Simulation summary

Compound; Symmetry; Functional; G-modulus [GPa]; Young's modulus of elasticity [GPa]
CaNiAl2; No. 63; r²SCAN; 46; 112
YAgScGaO5; No. 157; r²SCAN; 42; 116
Ba3Bi4O12; No. 229; r²SCAN; 74; 185
Sr8Ca8Y7Ru8O45(BO3); No. 1; r²SCAN; 67; 174
NaCaLa4Pt6As6; R-3; r²SCAN; 38; 101
YScCoRuGa2; No. 26; r²SCAN; 39; 104
CsThSbTe; No. 160; r2SCAN+rVV10; 17; 44
Cs2KYH6; No. 225; r²SCAN; 12; 29
Mg3Pd2; No. 127; r²SCAN; 22; 60
RbTaW2Se6; P-62m; r2SCAN+rVV10; 24; 60
LiIn5Se8; R-3m; r²SCAN; 22; 57
La3Bi5O12; I-43m; r²SCAN; 35; 87
Sc7Ta8N16; No. 166; r²SCAN; 140; 356
TaV3O10; P4; r²SCAN; 45; 101
Ti3P-type Nb3Si; -; r²SCAN; 78; 205
BeGaAlSbAsTe; No. 156; r2SCAN+rVV10; 39; 98
SrCuAs; No. 194; r²SCAN; 47; 112
TaPd8Cu6; P-31m; r²SCAN; 58; 158
PdSi9; No. 166; GGA-PBEsol; 49; 127
ScNi4Zn; No. 216; r²SCAN; 75; 197
WSi; P4/mmm; r²SCAN; 176; 429
NiPt3Al6; No. 164; r²SCAN; 86; 219
MgZn2As2; No. 164; r2SCAN+rVV10; 37; 96
MnIr4Ga3; No. 229; r²SCAN; 106; 279
NaGaSe2; No. 33; r2SCAN+rVV10; 15; 37
Ba3PtO4; No. 35; r²SCAN; 40; 104
Cu4O3; I41/amd; r2SCAN+U+rVV10; 20; 57
Sc13Zr2N16; No. 139; r²SCAN; 143; 347
BaLaPd4GeSi3; P4/nmm; r²SCAN; 39; 99
Ba4SrNiBi2; No. 55; r2SCAN+rVV10; 15; 39
Tb3IrTe2; No. 12; r²SCAN; 32; 82
PrAcAl2O6; No. 225; r²SCAN; 143; 349